Simulation summary

| crystal | space group | functional | result |
|---|---|---|---|
| Pb₇Cl₂F₁₂ | P6̄ | hybrid DFT (HSE06) | calculated minimum direct band gap 5.42 eV; calculated band gap with SOC 4.97 eV; calculated Eg^dir (with SOC) 5.01 eV |
| Cs₂TlLaO₄ | I4̄ | hybrid DFT (HSE06) | calculated minimum direct band gap 3.79 eV; calculated band gap with SOC 3.28 eV; calculated Eg^dir (with SOC) 3.74 eV |
| C₁₀H₁₁NO₂S | P1̄ | hybrid DFT (HSE06) | calculated minimum direct band gap 4.57 eV; calculated band gap with SOC 4.52 eV |
| NaAgFeCl₄ | I2₁2₁2₁ | hybrid DFT (HSE06) | calculated minimum direct band gap 3.52 eV |